Simulation summary

Cs2IrBr5 (P4/mmm)
functional: MACE-MPA-0 (machine-learned potential)
elastic tensor component C44: 3.48 GPa
VRH Poisson's ratio: 0.245
polycrystalline longitudinal elastic wave velocity vl: 1.831 km s⁻¹
isotropic aggregate VS: 1.064 km s⁻¹
Debye temperature derived from elastic moduli: 103.2 K